[DFT (r2SCAN)] MgSnGe2Sb4 (Cm): average distance from the Sb site to the atoms in its nearest-neighbour shell = 2.907 angstrom
[DFT (PBE)] InGaBSb3 (Cm): average distance from the Sb site to the atoms in its nearest-neighbour shell = 2.592 angstrom